According to harmonic transition-state theory on RPBE//rev-vdW-DF2, the reaction Ru(cymene)(chd)* → Ru(cyclo[C(C(CH3)2)CHCHC(CH3)CHCH])(chd)* + H* on Ru(0001) precovered with 5.7 NH per nm² (1.59 nm² cell, chd: 1,3-cyclohexadiene, cymene: p-cymene) (remark: the barrier may be too high, as the path starts above the reactants' lowest state; may be too fast, as any rise to the separated fragments isn't counted; the reactant is unbound in this method, so this means little) has a log10 of the forward rate constant in s⁻¹ at 200 °C of -11.6, a log10 of the forward rate constant in s⁻¹ at 300 °C of -7.4 and a log10 of the forward rate constant in s⁻¹ at 400 °C of -4.4.
At the harmonic transition-state theory on r2SCAN+rVV10//rev-vdW-DF2 level, the dissociation of adsorbed BHCl2 into adsorbed BCl2 and H on Rh(111) (remark: the same calculation in rev-vdW-DF2 missed its lab check on barriers; the slab's lower magnetic state isn't used) shows a log10 of the forward rate constant in s⁻¹ at 200 °C of 13.0, a log10 of the forward rate constant in s⁻¹ at 300 °C of 13.1, a log10 of the forward rate constant in s⁻¹ at 400 °C of 13.1, a log10 of the reverse reaction rate per site in s⁻¹ at unit coverages and 300 °C of 10.6 and a log₁₀ of the surface reaction probability per collision from the gas phase at 300 °C of 0.0.
According to harmonic transition-state theory on r2SCAN+rVV10//rev-vdW-DF2, AlHCl* → AlH* + Cl* on the Al-terminated Al3Ti(110) surface (remark: the same calculation in rev-vdW-DF2 missed its lab check on barriers) has a log10 of the forward rate constant in s⁻¹ at 200 °C of 8.8, a log10 of the forward rate constant in s⁻¹ at 300 °C of 9.5, a log10 of the forward rate constant in s⁻¹ at 400 °C of 10.0 and a log10 of the reverse reaction rate per site in s⁻¹ at unit coverages and 300 °C of 12.0.
According to harmonic transition-state theory on r2SCAN+rVV10//rev-vdW-DF2, the step in which adsorbed Rh(CH3)Cl2 and adsorbed H react to give adsorbed RhCl2 and adsorbed CH4 on Al/Rh-terminated RhAl(110) (remark: the same calculation in rev-vdW-DF2 missed its lab check on barriers) has a log10 of the site-normalized forward rate constant in s⁻¹ at unit coverages, 200 °C of 5.4, a log10 of the site-normalized forward rate constant in s⁻¹ at unit coverages, 300 °C of 6.8, a log10 of the site-normalized forward rate constant in s⁻¹ at unit coverages, 400 °C of 7.8 and a log10 of the reverse reaction rate per site in s⁻¹ at unit coverages and 300 °C of 1.8.
At the harmonic transition-state theory on RPBE//rev-vdW-DF2 level, the reaction SiClF3* → SiF3* + Cl* on Mo/Si-terminated tetragonal MoSi2(110) (remark: the reactant is unbound in this method, so this means little) shows a log10 of the forward rate constant in s⁻¹ at 200 °C of 6.7, a log10 of the forward rate constant in s⁻¹ at 300 °C of 7.7 and a log10 of the forward rate constant in s⁻¹ at 400 °C of 8.4.
At the harmonic transition-state theory on rev-vdW-DF2 level, the reaction Mo(N(CH3)2)2* → Mo(CH3NCH2)(N(CH3)2)* + H* on Mo/N-terminated β-Mo2N(001) (remark: this method missed its lab check on barriers; the barrier may be too low, as DFT didn't follow the whole path) shows a log10 of the forward rate constant in s⁻¹ at 200 °C of 8.0, a log10 of the forward rate constant in s⁻¹ at 300 °C of 8.9, a log10 of the forward rate constant in s⁻¹ at 400 °C of 9.6 and a log10 of the reverse reaction rate per site in s⁻¹ at unit coverages and 300 °C of 4.5.
At the harmonic transition-state theory on optB88-vdW//rev-vdW-DF2 level, the reaction CCHCHCHCHC* → 2 CHCHC* on Ir(111) (remark: the same calculation in rev-vdW-DF2 missed its lab check on barriers) shows a log10 of the forward rate constant in s⁻¹ at 200 °C of -3.3, a log10 of the forward rate constant in s⁻¹ at 300 °C of -0.3, a log10 of the forward rate constant in s⁻¹ at 400 °C of 1.8 and a log10 of the reverse reaction rate per site in s⁻¹ at unit coverages and 300 °C of 3.8.
At the harmonic transition-state theory on r2SCAN+rVV10//rev-vdW-DF2 level, Ta(CO)(a) → Ta(a) + CO(a) on the TaSi2(10-12) surface terminated by Si (remark: the same calculation in rev-vdW-DF2 missed its lab check on barriers; the surface itself rearranges) shows a log10 of the forward rate constant in s⁻¹ at 200 °C of -1.6, a log10 of the forward rate constant in s⁻¹ at 300 °C of 1.1 and a log10 of the forward rate constant in s⁻¹ at 400 °C of 3.0.
At the harmonic transition-state theory on r2SCAN+rVV10//rev-vdW-DF2 level, the reaction Co(CO)4* → Co(CO)3* + CO* on Si-terminated CoSi2(111) precovered with 3.6 CO per nm² (periodic surface cell of 1.12 square nanometres) (remark: the same calculation in rev-vdW-DF2 missed its lab check on clean surfaces' barriers; the barrier may be far too high, as the top wasn't joined to the reactant; no saddle, as the path falls straight to the products; may be too fast, as any rise to the separated fragments isn't counted) shows a log10 of the forward rate constant in s⁻¹ at 200 °C of 8.7, a log10 of the forward rate constant in s⁻¹ at 300 °C of 9.4, a log10 of the forward rate constant in s⁻¹ at 400 °C of 10.0 and a log10 of the reactive sticking coefficient at 300 °C, neglecting site blocking by the layer of 0.0.
At the harmonic transition-state theory on RPBE//rev-vdW-DF2 level, the reaction Al(EtCp)Cl* → AlCl* + (EtCp)* on Al/Co-terminated CoAl(110) shows a log10 of the forward rate constant in s⁻¹ at 200 °C of 7.8, a log10 of the forward rate constant in s⁻¹ at 300 °C of 8.8, a log10 of the forward rate constant in s⁻¹ at 400 °C of 9.5 and a log10 of the reverse reaction rate per site in s⁻¹ at unit coverages and 300 °C of 6.9.
According to harmonic transition-state theory on rev-vdW-DF2, the reaction TaHCl4* → TaCl4* + H* on Al-terminated Al3Ta(110) (remark: this method missed its lab check on barriers) has a log10 of the forward rate constant in s⁻¹ at 200 °C of 9.6, a log10 of the forward rate constant in s⁻¹ at 300 °C of 10.2 and a log10 of the forward rate constant in s⁻¹ at 400 °C of 10.6.
According to harmonic transition-state theory on rev-vdW-DF2, CH3CH(ads) → CH2CH(ads) + H(ads) on CoSi(100) with mixed Co/Si termination (remark: this method missed its lab check on barriers) has a log10 of the forward rate constant in s⁻¹ at 200 °C of 11.1, a log10 of the forward rate constant in s⁻¹ at 300 °C of 11.5, a log10 of the forward rate constant in s⁻¹ at 400 °C of 11.8 and a log10 of the reverse reaction rate per site in s⁻¹ at unit coverages and 300 °C of 10.0.
According to harmonic transition-state theory on rev-vdW-DF2, the reaction N2* → 2 N* on Ru/Si-terminated CsCl-type RuSi(110) (remark: this method missed its lab check on barriers; a much lower path may exist) has a log10 of the forward rate constant in s⁻¹ at 200 °C of -15.2, a log10 of the forward rate constant in s⁻¹ at 300 °C of -10.6, a log10 of the forward rate constant in s⁻¹ at 400 °C of -7.3, a log10 of the reverse reaction rate per site in s⁻¹ at unit coverages and 300 °C of -6.2 and a log₁₀ of the surface reaction probability per collision from the gas phase at 300 °C of -21.6.
At the harmonic transition-state theory on r2SCAN+rVV10//rev-vdW-DF2 level, the RhF4* → RhF3* + F* step on the Si-terminated RhSi(011) slab (MnP prototype, axes b < a < c) (remark: the same calculation in rev-vdW-DF2 missed its lab check on barriers; the saddle is mainly another motion than the bond's breaking; further bonds break past the saddle) shows a log10 of the forward rate constant in s⁻¹ at 200 °C of 11.2, a log10 of the forward rate constant in s⁻¹ at 300 °C of 11.4, a log10 of the forward rate constant in s⁻¹ at 400 °C of 11.5 and a log10 of the reverse reaction rate per site in s⁻¹ at unit coverages and 300 °C of 2.0.
At the harmonic transition-state theory on rev-vdW-DF2 level, the formation of SiH3* and dmap* from SiH3OCH(CH2N(CH3)2)(CH3)* on the Ni-terminated (100) facet of δ-Ni2Si (indexed with b < a < c) (dmap: 1-dimethylamino-2-propoxide) (remark: this method missed its lab check on barriers; it probably has a faster way to split) shows a log10 of the forward rate constant in s⁻¹ at 200 °C of -2.9, a log10 of the forward rate constant in s⁻¹ at 300 °C of -0.2, a log10 of the forward rate constant in s⁻¹ at 400 °C of 1.7, a log10 of the reverse reaction rate per site in s⁻¹ at unit coverages and 300 °C of 0.0 and a log₁₀ of the surface reaction probability per collision from the gas phase at 300 °C of 0.0.
At the harmonic transition-state theory on optB88-vdW//rev-vdW-DF2 level, the reaction TiCl4* + SiCl3* → TiCl3* + SiCl4* on Si-terminated C49-TiSi2(021) (axes a < c < b) (remark: the same calculation in rev-vdW-DF2 missed its lab check on barriers; the path may rise further; only an estimate, as no saddle converged; further bonds break past the saddle) shows a log10 of the site-normalized forward rate constant in s⁻¹ at unit coverages, 200 °C of 12.1, a log10 of the site-normalized forward rate constant in s⁻¹ at unit coverages, 300 °C of 12.1 and a log10 of the site-normalized forward rate constant in s⁻¹ at unit coverages, 400 °C of 12.1.
At the harmonic transition-state theory on RPBE//rev-vdW-DF2 level, the reaction SiCl3F* → SiCl2F* + Cl* on Si-terminated NiSi2(111) (remark: the reactant is unbound in this method, so this means little) shows a log10 of the forward rate constant in s⁻¹ at 200 °C of 1.5, a log10 of the forward rate constant in s⁻¹ at 300 °C of 3.3 and a log10 of the forward rate constant in s⁻¹ at 400 °C of 4.6.
According to harmonic transition-state theory on RPBE//rev-vdW-DF2, the reaction cyclo[CH(CH3)CH2CH2CH2CH2]* → cyclo[C(CH3)CH2CH2CH2CH2]* + H* on Al/Sc-terminated Al3Sc(111) (remark: the reactant is unbound in this method, so this means little) has a log10 of the forward rate constant in s⁻¹ at 200 °C of -2.9, a log10 of the forward rate constant in s⁻¹ at 300 °C of -0.3 and a log10 of the forward rate constant in s⁻¹ at 400 °C of 1.5.
At the harmonic transition-state theory on rev-vdW-DF2 level, the reaction Al(N(CH3)2)(CH3)* → Al(N(CH3)2)* + CH3* on Mo(321) (remark: this method missed its lab check on barriers) shows a log10 of the forward rate constant in s⁻¹ at 200 °C of 11.0, a log10 of the forward rate constant in s⁻¹ at 300 °C of 11.2, a log10 of the forward rate constant in s⁻¹ at 400 °C of 11.3 and a log10 of the reverse reaction rate per site in s⁻¹ at unit coverages and 300 °C of 5.6.
At the harmonic transition-state theory on rev-vdW-DF2 level, H loss from Ta(NH)F2* to give TaNF2* and H* on the N-terminated (10-11) facet of epsilon-TaN (remark: this method missed its lab check on barriers) shows a log10 of the forward rate constant in s⁻¹ at 200 °C of 5.7, a log10 of the forward rate constant in s⁻¹ at 300 °C of 7.0, a log10 of the forward rate constant in s⁻¹ at 400 °C of 7.9 and a log10 of the reverse reaction rate per site in s⁻¹ at unit coverages and 300 °C of -1.1.
According to harmonic transition-state theory on RPBE//rev-vdW-DF2, SiH3N(CH3)2* ⟶ SiH2N(CH3)2* + H* at the Si-terminated (011) facet of IrSi (lattice constants b < a < c) (remark: a pose with a barely broken bond is lower; it probably has a faster way to split; the saddle is mainly another motion than the bond's breaking) has a log10 of the forward rate constant in s⁻¹ at 200 °C of 10.7, a log10 of the forward rate constant in s⁻¹ at 300 °C of 10.9 and a log10 of the forward rate constant in s⁻¹ at 400 °C of 11.0.
At the harmonic transition-state theory on r2SCAN+rVV10//rev-vdW-DF2 level, the dissociation of adsorbed CHCHCHC into adsorbed CCHCHC and H on Ni(111) (remark: the same calculation in rev-vdW-DF2 missed its lab check on barriers) shows a log10 of the forward rate constant in s⁻¹ at 200 °C of 8.8, a log10 of the forward rate constant in s⁻¹ at 300 °C of 9.6, a log10 of the forward rate constant in s⁻¹ at 400 °C of 10.2 and a log10 of the reverse reaction rate per site in s⁻¹ at unit coverages and 300 °C of 8.8.
According to harmonic transition-state theory on optB88-vdW//rev-vdW-DF2, the elementary step Al(N(CH3)2)2Cl* → Al(N(CH3)2)2* + Cl* over the Al-terminated (110) surface of γ-TiAl (remark: the same calculation in rev-vdW-DF2 missed its lab check on barriers) has a log10 of the forward rate constant in s⁻¹ at 200 °C of 8.6, a log10 of the forward rate constant in s⁻¹ at 300 °C of 9.3, a log10 of the forward rate constant in s⁻¹ at 400 °C of 9.9, a log10 of the reverse reaction rate per site in s⁻¹ at unit coverages and 300 °C of 11.5 and a log₁₀ of the surface reaction probability per collision from the gas phase at 300 °C of 0.0.
At the harmonic transition-state theory on RPBE//rev-vdW-DF2 level, the elementary step C2H4* → CH2CH* + H* on the Si-terminated (210) surface of TiSi (cell with b < c < a) shows a log10 of the forward rate constant in s⁻¹ at 200 °C of 5.0, a log10 of the forward rate constant in s⁻¹ at 300 °C of 6.4, a log10 of the forward rate constant in s⁻¹ at 400 °C of 7.3, a log10 of the reverse reaction rate per site in s⁻¹ at unit coverages and 300 °C of 5.5 and a log₁₀ of the surface reaction probability per collision from the gas phase at 300 °C of -10.4.
At the harmonic transition-state theory on RPBE//rev-vdW-DF2 level, the step in which adsorbed NH3 and adsorbed F react to give adsorbed NH2 and adsorbed HF on Ni/Si-terminated NiSi(111) shows a log10 of the site-normalized forward rate constant in s⁻¹ at unit coverages, 200 °C of -2.3, a log10 of the site-normalized forward rate constant in s⁻¹ at unit coverages, 300 °C of 0.2 and a log10 of the site-normalized forward rate constant in s⁻¹ at unit coverages, 400 °C of 1.9.
At the harmonic transition-state theory on rev-vdW-DF2 level, SiCl2F2* → SiCl2F* + F* on the Si-terminated Mo3Si(110) surface (remark: this method missed its lab check on barriers; DFT didn't follow the whole path) shows a log10 of the forward rate constant in s⁻¹ at 200 °C of 8.6, a log10 of the forward rate constant in s⁻¹ at 300 °C of 9.2, a log10 of the forward rate constant in s⁻¹ at 400 °C of 9.6, a log10 of the reverse reaction rate per site in s⁻¹ at unit coverages and 300 °C of 2.4 and a log₁₀ of the surface reaction probability per collision from the gas phase at 300 °C of -4.2.
According to harmonic transition-state theory on optB88-vdW//rev-vdW-DF2, P2* dissociation into 2 P* on the Si-terminated PtSi(011) surface (lattice parameters b < a < c) (remark: the same calculation in rev-vdW-DF2 missed its lab check on barriers) has a log10 of the forward rate constant in s⁻¹ at 200 °C of 5.2, a log10 of the forward rate constant in s⁻¹ at 300 °C of 6.6, a log10 of the forward rate constant in s⁻¹ at 400 °C of 7.6 and a log10 of the reverse reaction rate per site in s⁻¹ at unit coverages and 300 °C of 11.8.
At the harmonic transition-state theory on rev-vdW-DF2 level, the dissociation of adsorbed CHCHCHC into adsorbed CCHCHC and H on Co(0001) (remark: this method missed its lab check on barriers) shows a log10 of the forward rate constant in s⁻¹ at 200 °C of 9.9, a log10 of the forward rate constant in s⁻¹ at 300 °C of 10.5, a log10 of the forward rate constant in s⁻¹ at 400 °C of 11.0 and a log10 of the reverse reaction rate per site in s⁻¹ at unit coverages and 300 °C of 9.1.
According to harmonic transition-state theory on r2SCAN+rVV10//rev-vdW-DF2, AlF3* → AlF2* + F* on the Al-terminated RuAl(100) surface (remark: the same calculation in rev-vdW-DF2 missed its lab check on barriers) has a log10 of the forward rate constant in s⁻¹ at 200 °C of -2.3, a log10 of the forward rate constant in s⁻¹ at 300 °C of 0.4, a log10 of the forward rate constant in s⁻¹ at 400 °C of 2.3, a log10 of the reverse reaction rate per site in s⁻¹ at unit coverages and 300 °C of 8.5 and a log₁₀ of the surface reaction probability per collision from the gas phase at 300 °C of 0.0.
At the harmonic transition-state theory on RPBE//rev-vdW-DF2 level, CHNH(ads) → HCN(ads) + H(ads) on TiN(100) with mixed N/Ti termination shows a log10 of the forward rate constant in s⁻¹ at 200 °C of -1.4, a log10 of the forward rate constant in s⁻¹ at 300 °C of 1.2, a log10 of the forward rate constant in s⁻¹ at 400 °C of 3.1 and a log10 of the reverse reaction rate per site in s⁻¹ at unit coverages and 300 °C of 8.0.
At the harmonic transition-state theory on r2SCAN+rVV10//rev-vdW-DF2 level, the transfer of one CH3CH(CH2)CH3 ligand from adsorbed Al(CH3CH(CH2)CH3)2Cl to the Al/Ir-terminated IrAl(110) surface to leave adsorbed Al(CH3CH(CH2)CH3)Cl (remark: the same calculation in rev-vdW-DF2 missed its lab check on barriers; an adsorbate has partly split) shows a log10 of the forward rate constant in s⁻¹ at 200 °C of 6.2, a log10 of the forward rate constant in s⁻¹ at 300 °C of 7.3 and a log10 of the forward rate constant in s⁻¹ at 400 °C of 8.2.
At the harmonic transition-state theory on RPBE//rev-vdW-DF2 level, the reaction SiHCl2* → SiCl2* + H* on Si-terminated NbSi2(10-12) shows a log10 of the forward rate constant in s⁻¹ at 200 °C of 10.6, a log10 of the forward rate constant in s⁻¹ at 300 °C of 11.1, a log10 of the forward rate constant in s⁻¹ at 400 °C of 11.5 and a log10 of the reverse reaction rate per site in s⁻¹ at unit coverages and 300 °C of 8.3.